Calculated properties

α-cristobalite SiO2(101) surface with 4.9 single silanols/nm², etch step (*O)3SiH + HF(g) → (*O)2SiHF + *OH (HF breaking the Si-O back bond), simulation cell of 1.63 nm²
functional: transition-state theory on HSE06-D3(BJ)//r2SCAN+rVV10 with a CCSD(T) cluster correction
remark: r2SCAN+rVV10 missed its lab check on barriers
log10 of the rate of passage through the TS in s⁻¹ per free site from the gas-phase reactant at 1 Torr and 250 °C: -7.3
log10 of the rate of passage through the TS in s⁻¹ per free site from the gas-phase reactant at 1 Torr and 600 °C: -3.3
log10 of the forward rate constant (s⁻¹) at 25 °C, starting from the adsorbed reactant: -14.7
log10 of the forward rate constant (s⁻¹) at 250 °C, starting from the adsorbed reactant: -3.1
log10 of the forward rate constant (s⁻¹) at 600 °C, starting from the adsorbed reactant: 3.0

Cl-terminated Si(001)-(2×1) under +3.0% in-plane strain, reaction SiCl2(g) + Cl* → SiCl3* (insertion in a surface bond) at a surface Si atom, A = 2.51 nm² per surface cell
functional: transition-state theory on r2SCAN+rVV10
remark: not checked against measurements
log rate (base 10, s⁻¹ per free site) with the gas at 1 Torr as the initial state, at 400 °C: 0.6
log rate (base 10, s⁻¹ per free site) with the gas at 1 Torr as the initial state, at 600 °C: 0.8
log rate (base 10, s⁻¹ per free site) with the gas at 1 Torr as the initial state, at 800 °C: 1.0
log rate (base 10, s⁻¹ per free site) with the gas at 1 Torr as the initial state, at 1000 °C: 1.2
base-10 logarithm of the rate constant (s⁻¹) at 400 °C, with the adsorbed state as the initial state: 9.6
base-10 logarithm of the rate constant (s⁻¹) at 600 °C, with the adsorbed state as the initial state: 10.0

H-terminated Si0.5Ge0.5(001)-(2×1), pseudomorphically strained to Si (−2.0%), reaction PH3(g) + H* → PH2* + H2(g) (exchange with a surface group; the two bonds swap partners) at a surface Si atom, A = 2.36 nm² per surface cell
functional: transition-state theory on RPBE//r2SCAN+rVV10
remark: not checked against measurements; one random arrangement of the alloy
log rate (base 10, s⁻¹ per free site) with the gas at 1 Torr as the initial state, at 400 °C: -14.1
log rate (base 10, s⁻¹ per free site) with the gas at 1 Torr as the initial state, at 600 °C: -10.2
log rate (base 10, s⁻¹ per free site) with the gas at 1 Torr as the initial state, at 800 °C: -7.6
log rate (base 10, s⁻¹ per free site) with the gas at 1 Torr as the initial state, at 1000 °C: -5.8